DFT results

According to DFT (PBEsol), Rb6Cl2I3Br [C2] has a static ε_r of 7.